DFT results

bowieite (rhodium(III) sulfide) was studied in r2SCAN meta-GGA, where its E_f equals -0.63 eV atom⁻¹. In experiments on it, the formation enthalpy is -262.8 kJ/mol (298 K). Ti3Ta2C4 [P-3m1, no. 164] was studied in r2SCAN meta-GGA, where its E_f equals -0.91 eV atom⁻¹. Within r2SCAN meta-GGA, Ra2HoNbO6 [Fm-3m, no. 225] is found to have an E_f of -3.35 eV atom⁻¹. CaZrGeO5 [P-1] was studied in PBE0, where its E_f equals -2.86 eV atom⁻¹. Hf3TiN [C2/m, no. 12] was studied in r2SCAN meta-GGA, where its E_f equals -0.82 eV atom⁻¹. Within r2SCAN meta-GGA, RuBe7Ge8As16 [P1] is found to have an E_f of -0.18 eV atom⁻¹. CuBeGaSe3 [C222_1, no. 20] was studied in HSE06+D3, where its E_f equals -0.68 eV atom⁻¹. LaAl3O6 [C2/c] was studied in HSE06 hybrid DFT, where its E_f equals -3.21 eV atom⁻¹. Ni16ZrTi7O32 [P-43m, no. 215] was studied in HSE06 hybrid DFT, where its E_f equals -2.24 eV atom⁻¹. Y4MgO6 [Cmcm] was studied in r2SCAN meta-GGA, where its E_f equals -3.18 eV atom⁻¹. Zr24P8H [P2, no. 3] was studied in r²SCAN+rVV10, where its E_f equals -0.96 eV atom⁻¹. CaYCu3 [Cmcm, no. 63] was studied in r2SCAN meta-GGA, where its E_f equals -0.16 eV atom⁻¹. Within r2SCAN meta-GGA, YPdAu [Cmcm, no. 63] is found to have an E_f of -0.87 eV atom⁻¹. Within vdW-DF-cx, Mg2GaPN4 [Pc, no. 7] is found to have an E_f of -0.94 eV atom⁻¹. NdRuAsO [P4/nmm, no. 129] was studied in r2SCAN meta-GGA, where its E_f equals -2.02 eV atom⁻¹. Within r2SCAN meta-GGA, Pt2Tl3 [R-3c] is found to have an E_f of -0.12 eV atom⁻¹. Within r²SCANh, Mg16ZrSn15O48 [R3] is found to have an E_f of -2.37 eV atom⁻¹. Within r²SCAN+rVV10, NiAs-type IrSb is found to have an E_f of -0.22 eV atom⁻¹. FeCo3B4 [Pm] was studied in DFT (PBEsol), where its E_f equals -0.46 eV atom⁻¹. Sc10Ge3Sb3 [Amm2, no. 38] was studied in r2SCAN meta-GGA, where its E_f equals -0.93 eV atom⁻¹. Ta3Fe8Al [P3m1, no. 156] was studied in r2SCAN meta-GGA, where its E_f equals -0.11 eV atom⁻¹. ordered In0.875Ga0.125As [F-43m, no. 216] was studied in r²SCAN+rVV10, where its E_f equals -0.36 eV atom⁻¹. Within r²SCAN+rVV10, Sn3O4 [P21/c] is found to have an E_f of -1.65 eV atom⁻¹. Within r²SCAN+rVV10, Mg2Ga2Te2S3 [P-3m1, no. 164] is found to have an E_f of -1.03 eV atom⁻¹.